Computed values

[HSE] CsSnBi (space group Imm2): calculated Eg (direct) = 1.16 eV, bandgap calculated with spin–orbit coupling (SOC) = 1.04 eV
[r²SCAN] monoclinic Ba1 Ca1 O4 Ti1 (space group No. 14): compression modulus = 60 GPa
[HSE] trigonal H1 Li2 O2 Sc1 (space group No. 164): calculated Eg (direct) = 4.95 eV
[r2SCAN+rVV10] orthorhombic As1 Ge1 Te1 (space group No. 52), temperature: 300: largest eigenvalue of κ_lat (r2SCAN, phonon BTE, T = 300 K) = 3.29 W m⁻¹ K⁻¹, isotropic average of the lattice thermal conductivity tensor at 300 K without isotopic disorder (phonon Boltzmann equation, r2SCAN meta-GGA) = 2.35 W m⁻¹ K⁻¹, proportion of heat-carrying phonon scattering due to four-phonon interactions in an r2SCAN BTE calculation at 300 K = 10.9 %, mean free path above which phonons carry half of the heat at 300 K (Boltzmann transport, r²SCAN) = 37.6 nm, phononic thermal conductivity κph parallel to the crystallographic a axis at 300 K from the BTE at the r2SCAN level = 3.29 W m⁻¹ K⁻¹, lattice thermal conductivity along the b axis at 300 K (BTE, r2SCAN) = 3.00 W m⁻¹ K⁻¹